Simulation summary

Task: estimate the r2SCAN result for the P_O defect in bromellite (BeO) (charge state q = 0, spin S = 1/2).
Answer: radial distance R of the 2 nearest Be atoms from P 1.94 Å, P–Be bond-stretching stiffness for each of the 2 Be atoms closest to P 11.0 eV/Å², separation between phosphorus and its 3rd closest neighbouring beryllium atom 1.95 Å, k_stretch(P–Be) for the 3rd nearest Be 12.5 eV/Å², P–Be distance (4th nearest Be atom) 2.04 Å and P–Be stretching force constant for the 4th nearest Be atom 7.3 eV/Å²